DFT results

With PBE+D3(BJ), we obtain for a nanosheet of TiPI (P3m1) (3L) an average distance from each atom to its closest neighbor of 2.561 Å, an out-of-plane distance between the outermost atoms of 15.21 Å and a mean interlayer distance of 6.050 Å. With DFT-PBEsol, we obtain for a WGeSi(110) slab (I4mm) (11.5 Å thick film) an average distance from each atom to its closest neighbor of 2.555 Å, a slab thickness d between the centres of the outermost atoms of 9.557 Å and a smallest interatomic separation of 2.484 Å. Calculations on a Nb4V2C3(110) slab (C2/m) (6.0 Å thick film) with MACE-MPA-0 (machine-learned potential) yield a surface formation energy of 2.71 J/m2. With DFT-PBEsol, we obtain for MgZn2Te3 (Imm2) a lattice constant a of 4.356 Å, a unit-cell edge length b of 13.14 Å and a unit-cell parameter c of 6.215 Å. With revTPSS, we obtain for a titanium atom occupying a scandium lattice site (site 3 of 4) in YSc4InN6 (Cm) (1 of 8 replaced) a calculated width of the largest electronic gap close to EF of 0.527 eV and a calculated energy gap between occupied and unoccupied states of 0.000 eV. With DFT-PBE, we obtain for a lithium atom occupying a nickel lattice site (next to 2 Cu and 6 Sn) in Ni2AuCuSn4 (P2/m) (1 of 8 replaced) a DOS near EF (about ±0.4 eV) of 0.414 states/eV per atom. With MS2, we obtain for a nitrogen atom occupying a carbon lattice site (next to 1 Si and 3 Ti) in TiSiC2 (R3m) (1 of 14 replaced) (remark: doubtful: the moment doesn't fit the electron count, so bands are partly filled on this k-mesh) a total spin moment ms of the cell of 0.842 Bohr magnetons and a largest local magnetic moment (spin contribution) of 0.086 Bohr magnetons. With WC, we obtain for TiTaSi4 (F222) a DOS near EF (about ±0.2 eV) of 0.263 states/eV per atom.